DFT (r2SCAN) run on MgOsH8 (magnesium osmium hydride) [I-4, tetragonal] finished: mass density = 4.72 g/cm³, energy above the convex hull of competing phases = 125 meV atom⁻¹, E_coh per atom = 2.91 eV per atom
DFT (r2SCAN) run on V2O3 (vanadium oxide) [Ia-3, cubic] finished: mass density = 4.86 g/cm³, energy above the convex hull of competing phases = 24 meV atom⁻¹, E_coh per atom = 6.20 eV per atom, electronic DOS g(EF) = 0.56 per eV per atom [observed: V2O3 (R-3c): density 4.87 g/cm³ (293 K), cohesive energy 6.21 eV per atom (heats of formation)]
r2SCAN+rVV10 run on SrTe (strontium telluride) [Cmcm, orthorhombic] finished: mass density = 5.03 g/cm³, energy above the convex hull of competing phases = 153 meV atom⁻¹, E_coh per atom = 4.11 eV per atom [observed: SrTe (Fm-3m): cohesive energy 660 kJ/mol (heats of formation); SrTe (rock-salt, Fm-3m): density 4.83 g/cm³]
DFT (r2SCAN) run on SrNiAg [Cmcm] finished: mass density = 6.14 g/cm³, energy above the convex hull of competing phases = 210 meV atom⁻¹, E_coh per atom = 3.09 eV per atom, electronic DOS g(EF) = 0.52 per eV per atom
DFT (r2SCAN) run on Mg4VO5 (magnesium vanadium oxide) [R-3m, rhombohedral] finished: mass density = 4.01 g/cm³, energy above the convex hull of competing phases = 71 meV atom⁻¹, E_coh per atom = 5.33 eV per atom
DFT (r2SCAN) run on ScPtZn2 intermetallic [Fm-3m, cubic] finished: mass density = 10.10 g/cm³, energy above the convex hull of competing phases = 53 meV atom⁻¹, E_coh per atom = 3.89 eV per atom, electronic DOS g(EF) = 0.32 per eV per atom
r2SCAN+rVV10 run on ZrZnBi2 intermetallic [P4/nmm, tetragonal] finished: mass density = 9.58 g/cm³, energy above the convex hull of competing phases = 210 meV atom⁻¹, E_coh per atom = 3.29 eV per atom, electronic DOS g(EF) = 0.60 per eV per atom
r2SCAN+rVV10 run on ZrSe3 (zirconium selenide) [P21/m, monoclinic] finished: mass density = 5.66 g/cm³, energy above the convex hull of competing phases = -62 meV atom⁻¹, E_coh per atom = 4.76 eV per atom
DFT (r2SCAN) run on LaMnFeCrN4 [Pmm2, orthorhombic] finished: mass density = 6.73 g/cm³, energy above the convex hull of competing phases = 119 meV atom⁻¹, E_coh per atom = 5.06 eV per atom, electronic DOS g(EF) = 0.31 per eV per atom
DFT (r2SCAN) run on SrMoC (strontium molybdenum carbide) [P4/nmm, tetragonal] finished: mass density = 4.39 g/cm³, E_coh per atom = 4.87 eV per atom
DFT (r2SCAN) run on ZrSi6 (zirconium silicide) [R-3m, rhombohedral] finished: mass density = 3.21 g/cm³, energy above the convex hull of competing phases = 183 meV atom⁻¹, E_coh per atom = 4.91 eV per atom, electronic DOS g(EF) = 0.19 per eV per atom
DFT (r2SCAN) run on CuBSeS [Cc, monoclinic] finished: mass density = 4.99 g/cm³, energy above the convex hull of competing phases = 35 meV atom⁻¹, E_coh per atom = 4.20 eV per atom
DFT (r2SCAN) run on WNi3 intermetallic [I4/mmm, tetragonal] finished: mass density = 12.90 g/cm³, E_coh per atom = 5.52 eV per atom, electronic DOS g(EF) = 0.678 per eV per atom
DFT (r2SCAN) run on Mg2O (magnesium oxide) [Fm-3m, cubic] finished: mass density = 2.52 g/cm³, E_coh per atom = 2.85 eV per atom, electronic DOS g(EF) = 0.036 per eV per atom
r2SCAN+rVV10 run on monoclinic NbTe2 finished: mass density = 7.23 g/cm³, energy above the convex hull of competing phases = -52 meV atom⁻¹, E_coh per atom = 4.47 eV per atom, electronic DOS g(EF) = 0.36 per eV per atom [observed: density 7.62 g/cm³]
DFT (r2SCAN) run on Hf5Ti2B2 (hafnium titanium boride) [Cmmm, orthorhombic] finished: mass density = 10.89 g/cm³, energy above the convex hull of competing phases = 81 meV atom⁻¹, E_coh per atom = 6.27 eV per atom, electronic DOS g(EF) = 0.92 per eV per atom
DFT (r2SCAN) run on Fe2In2Th4GeAsO10 [P4mm, tetragonal] finished: mass density = 7.93 g/cm³, E_coh per atom = 6.40 eV per atom, electronic DOS g(EF) = 0.053 per eV per atom
DFT (r2SCAN) run on NbCrGe (niobium chromium germanide) [P-62m, hexagonal] finished: mass density = 7.75 g/cm³, energy above the convex hull of competing phases = 13 meV atom⁻¹, E_coh per atom = 4.90 eV per atom, electronic DOS g(EF) = 0.76 per eV per atom
DFT (r2SCAN) run on GaTi3N4 (gallium titanium nitride) [P3m1, trigonal] finished: mass density = 5.47 g/cm³, energy above the convex hull of competing phases = 126 meV atom⁻¹, E_coh per atom = 6.00 eV per atom, electronic DOS g(EF) = 0.31 per eV per atom
DFT (r2SCAN) run on SrZnSn5 intermetallic [R3m, rhombohedral] finished: mass density = 5.59 g/cm³, energy above the convex hull of competing phases = 123 meV atom⁻¹, E_coh per atom = 2.95 eV per atom, electronic DOS g(EF) = 0.42 per eV per atom
DFT (r2SCAN) run on TiGeRuO6 [P21/c, monoclinic] finished: mass density = 5.79 g/cm³, energy above the convex hull of competing phases = 15 meV atom⁻¹, E_coh per atom = 5.64 eV per atom
r2SCAN+rVV10 run on LiInTe2 (lithium indium telluride) [P-4m2, tetragonal] finished: mass density = 4.83 g/cm³, energy above the convex hull of competing phases = 7 meV atom⁻¹, E_coh per atom = 3.06 eV per atom [observed: LiInTe2 (tetragonal, I-42d): density 4.87 g/cm³]
r2SCAN+rVV10 run on Ir3Pt2P2 (iridium platinum phosphide) [Pmmm, orthorhombic] finished: mass density = 16.84 g/cm³, energy above the convex hull of competing phases = 8 meV atom⁻¹, E_coh per atom = 6.42 eV per atom, electronic DOS g(EF) = 0.34 per eV per atom
DFT (r2SCAN) run on TiCo2Zn [Fm-3m] finished: mass density = 7.86 g/cm³, energy above the convex hull of competing phases = -27 meV atom⁻¹, E_coh per atom = 4.19 eV per atom, electronic DOS g(EF) = 0.44 per eV per atom
DFT (r2SCAN) run on Ge3N4 [Pnma, orthorhombic] finished: mass density = 6.38 g/cm³, energy above the convex hull of competing phases = 226 meV atom⁻¹, E_coh per atom = 4.34 eV per atom [observed: Ge3N4 (phase not stated): density 5.25 g/cm³ (300 K)]
r2SCAN+rVV10 run on In23C40F37 [P1, triclinic], spin polarisation off finished: mass density = 4.38 g/cm³, E_coh per atom = 5.39 eV per atom
r2SCAN+rVV10 run on Sc3AsO6 [P-1, triclinic] finished: mass density = 3.77 g/cm³, energy above the convex hull of competing phases = 31 meV atom⁻¹, E_coh per atom = 6.51 eV per atom
DFT (r2SCAN) run on Hf5TiC5 (hafnium titanium carbide) [C2/m, monoclinic] finished: mass density = 11.46 g/cm³, energy above the convex hull of competing phases = 94 meV atom⁻¹, E_coh per atom = 7.72 eV per atom, electronic DOS g(EF) = 0.29 per eV per atom
DFT (r2SCAN) run on ZnTiN2 (zinc titanium nitride) [I-42d, tetragonal] finished: mass density = 4.91 g/cm³, energy above the convex hull of competing phases = 11 meV atom⁻¹, E_coh per atom = 4.99 eV per atom
DFT (r2SCAN) run on Sn3Ge2 [R-3m] finished: mass density = 5.53 g/cm³, energy above the convex hull of competing phases = 40 meV atom⁻¹, E_coh per atom = 3.47 eV per atom, electronic DOS g(EF) = 0.04 per eV per atom
DFT (r2SCAN) run on Ca2RuSbO7 [Imma] finished: mass density = 5.05 g/cm³, energy above the convex hull of competing phases = 21 meV atom⁻¹, E_coh per atom = 5.14 eV per atom
r2SCAN+rVV10 run on Bi2MoO5 (bismuth molybdenum oxide) [P1, triclinic] finished: mass density = 8.16 g/cm³, energy above the convex hull of competing phases = 61 meV atom⁻¹, E_coh per atom = 4.83 eV per atom, electronic DOS g(EF) = 0.05 per eV per atom